Calculated properties

Crystal	Symmetry	System	Method	Computed band gap by G0W0 [eV]
InZrCl4F	C2/m	gap: G0W0, wavelength: 230, thickness: 500	derived from G0W0@r²SCAN	4.63
K2UO4	I4/mmm	-	G0W0@r²SCAN	5.00
KReP2	P63/mmc	-	derived from G0W0@r²SCAN	1.26